r2SCAN predicts that PrSiP₃ [Pna2₁, No. 33] (remark: 4f levels left out) has a dE_g/dP of -45.7 meV/GPa, a computed slope of E_g versus the natural logarithm of volume of 3.02 eV, a computed rate of change of the minimum vertical gap with the natural logarithm of volume of 0.46 eV and a bulk modulus of elasticity of 66.2 GPa.
r2SCAN+U gives Rb₃Cu₂F₇ [I4/mmm, No. 139] a distance between the nearest copper and fluorine atoms of 1.89 angstrom and a distance between the nearest rubidium and fluorine atoms of 2.82 angstrom.
r2SCAN gives NiIrIn2 [P4/mmm] a DOS at E_F with SOC of 0.32 per eV per atom.
r2SCAN+rVV10 predicts that CH₃NH₃SnI₃ [Pm, No. 6] has an electron effective mass m_n* (density of states) of 0.59 m_0, a N_C (300 K) of 1.1e+19 cm⁻³, an E_CB2 − E_CB1 of 0.00 eV, a valence-band hole effective mass of 0.075 m_0, a valence band DOS mass of 0.070 m_0 and a valence band effective density of states N_v at room temperature of 4.6e+17 cm⁻³.
r2SCAN+rVV10 gives Y₃Zr₂Sb₃ [P6₃/mcm, No. 193] a volume-normalized absorption cross section of a small nanosphere in water (400–700 nm) of 17 μm²/μm³ and a volume-normalized absorption cross section of a small nanosphere in water (700–1350 nm) of 6.9 μm²/μm³.
r2SCAN predicts that Pd8AuGa2 [Immm] has a color coordinate L* of 83, a color coordinate a* of 1, a b* (CIELAB color) of 4 and a C* (CIELAB color) of 4.
r2SCAN predicts that Hf₃Pt₁₂Ga [P4/mmm, No. 123] has an electronic density of states at the Fermi level N(E_F) of 0.29 per eV per atom.
r2SCAN gives TiW₂ [P3̄m1, No. 164] a DOS at E_F with SOC of 0.76 per eV per atom and an E_coh with spin-orbit coupling of 6.66 eV/atom.